DFT results

PtMn4 (space group I4/m) by GGA-PBEsol (remark: not the ground state; doubtful) → volume 11 Å³/atom
Zr2Mn2Co2SnPb (space group Pmn2_1), superlattice with 2/2 periodicity by r2SCAN+rVV10 → density of states within about 0.4 eV of the Fermi level 0.765 states/eV per atom, spin polarisation near the Fermi level -68.52 %, largest spin moment on one atom 3.654 μB